Formula	System	Method	Remark	Vacuum level difference between the polar faces (positive minus negative) [eV]
free-standing (011) slab of polar orthorhombic (Pca21) HfO2 with 8 cation layers	polar axis along c, 1×2 cell, F⁻ adsorption on the positive face and F-for-O substitution on the negative face, 3 of each per 74 Å² cell	r2SCAN+rVV10	not checked against measurements; it may have no barrier to the lower form; only metastable	0.61
free-standing (111) slab of polar orthorhombic (Pca21) Hf0.5Zr0.5O2 with 5 cation layers	polar axis along c, alternating Hf and Zr planes, 2 OH⁻ adsorbed on the positive surface and 2 H⁺ on the negative surface per 45 Å² cell	LDA on r2SCAN+rVV10 geometries	not checked against measurements; it may have no barrier to the lower form; sensitive to the arrangement of H; only metastable	0.26
free-standing (111) slab of polar orthorhombic (Pca21) ZrO2 with 5 cation layers	polar along c, added OH⁻/H⁺ ion pairs at 1 per 46 Å² cell, anion on the positive face and cation on the negative	r2SCAN on r2SCAN+rVV10 geometries	not checked against measurements; sensitive to the arrangement of H	0.39